Simulation summary

r2SCAN ΔSCF on r2SCAN+rVV10 geometries gives a surface N atom (bonded to 2 H and Si, and to Zr of the adsorbate; donating an H bond to N; level with the adsorbate-free surface's top heavy atom; one of 2 alike) beside intact adsorbed ZrCl4 on β-Si3N4(10-10) with 4.5 NH2 and 4.5 NH per nm² (coverage 0.76 per nm²) (remark: its lab check passed, but had no case like this) a N 1s BE (vs. E_vac of the adsorbate-free surface, one-point calibration to experiment) of 402.70 eV, a XPS chemical shift of N 1s from the substrate component of 1.36 eV, a N 1s CLS in the initial-state approximation, relative to the substrate peak of 0.88 eV and a core-hole screening contribution to the N 1s BE shift relative to the substrate signal of 0.48 eV.
HSE06 ΔSCF on r2SCAN+rVV10 geometries predicts that an N atom (bonded to 2 C and Si) of intact adsorbed SiH(NMe2)3 on fluorinated monoclinic HfO2(-111), with 18.3 F per nm² (coverage 0.76 per nm²) (remark: its lab check passed, but had no case like this; the surface is metastable, as it has a lower form; a bond of the surface opens) has a N 1s BE (vs. E_vac of the adsorbate-free surface, one-point calibration to experiment) of 406.76 eV.
HSE06 ΔSCF on r2SCAN+rVV10 geometries gives an N atom (in a molecule with no bond to the surface; bonded to 2 H and N; accepting an H bond from O; one of 2 alike) of intact adsorbed N2H4 on (2×1)-reconstructed Si(100) surface with one Si–OH and one Si–H per dimer, all Si–OH on the same side of the row (coverage 0.85 per nm²) (remark: the surface is metastable, as it has a lower form) a N 1s BE (vs. E_vac of the adsorbate-free surface, one-point calibration to experiment) of 405.65 eV.
PBEsol ΔSCF on r2SCAN+rVV10 geometries gives a surface N atom (bonded to H and 3 Ti, and to B of the adsorbate; donating an H bond to N; 0.4 Å above the adsorbate-free surface's top heavy atom) beside intact adsorbed BCl3 on TiN(111), with a full layer of NH in the places of the next N (coverage 1.08 per nm²) (remark: its lab check passed, but had no case like this; an idealized termination) a N 1s core-level binding energy relative to EF (calibrated against one experimental peak) of 397.60 eV and a XPS chemical shift of N 1s from the substrate component of 0.16 eV.